{"compound": "GeSe6Sn2", "space_group": "P-31m, No. 162", "system": "+2.4% (0001) biaxial strain, out-of-plane dimension fixed", "method": "LDA", "lowest zone-center optical phonon frequency (negative if imaginary) [cm^-1]": 56.27}
{"compound": "SnGe2SiO8", "space_group": "Pmmm", "method": "PBE", "average electron effective mass [mₑ]": 0.23}
{"compound": "Au2CuSn3", "space_group": "P6_3/mcm, No. 193", "system": "biaxially strained by +3% in the (0001) plane", "method": "PET-MAD-S 1.6 (machine-learned potential)", "volume per atom [A^3/atom]": 22}
{"compound": "Ba5Eu4Mg4", "space_group": "I4/m, No. 87", "method": "PBE+U", "net magnetic moment μ [μB/atom]": 2.4}
{"compound": "CrLi2O4V", "space_group": "C2/m, No. 12", "system": "+3% [001] uniaxial strain", "method": "r2SCAN", "net magnetic moment μ [μB/atom]": 0.0}
{"compound": "ordered Cd0.5Mg0.5Se", "space_group": "P3m1, No. 156", "method": "PBEsol", "theoretical energy gap [eV]": 1.3}
{"compound": "Al5GaN6", "space_group": "P3m1, No. 156", "method": "PET-MAD-S 1.6 (machine-learned potential)", "volume per atom [A^3/atom]": 11}
{"compound": "ordered SnS1.75Se0.25", "space_group": "R3m, No. 160", "method": "PET-MAD-S 1.6 (machine-learned potential)", "remark": "without LO-TO splitting", "highest phonon wavenumber at q = 0 (without LO–TO splitting) [cm^-1]": 320}